Simulation summary

trigonal FrCm(SO4)2 (P-3) / DFT-r2SCAN / total magnetic moment 0.00 μB per formula unit